Q: What does a collision-limit estimate on r²SCAN-D4//PBE0-D3(BJ) give for the gas-phase reaction MoF5(NEt2) → MoF5 + NEt2 (remark: not checked against measurements)?
A: The log10 of an upper bound on the high-pressure rate constant in s⁻¹ at 200 °C is -4.0, the log10 of an upper bound on the high-pressure rate constant in s⁻¹ at 300 °C is 0.2 and the log10 of an upper bound on the high-pressure rate constant in s⁻¹ at 400 °C is 3.2.

Task: estimate the a collision-limit estimate on PBE0-D3(BJ) result for the gas-phase reaction NbEtF4 → NbF4 + Et (remark: not checked against measurements).
Answer: log10 of an upper bound on the high-pressure rate constant in s⁻¹ at 200 °C -3.6, log10 of an upper bound on the high-pressure rate constant in s⁻¹ at 300 °C 0.5 and log10 of an upper bound on the high-pressure rate constant in s⁻¹ at 400 °C 3.3